Computed values

With r2SCAN+rVV10, we obtain for Sr2CaP2 (Cmc21) (at 300 K) a lattice contribution to the thermal conductivity of 2.0 W/m-K, a lattice thermal conductivity without isotope scattering of 2.0 W/m-K, a lattice thermal conductivity at a grain size of 100 nm of 1.4 W/m-K, a lattice contribution to the thermal diffusivity of 1.5 mm²/s, a CV/V of 1.31 MJ/(m³ K) and a heat-capacity-weighted mean anharmonic linewidth relative to frequency (%) of 2.3. Calculations on BaV2SiO8 (P-3) with r²SCAN yield an electron Fröhlich parameter αe of 6.27 and an average energy of the polar longitudinal-optic modes of 64 meV.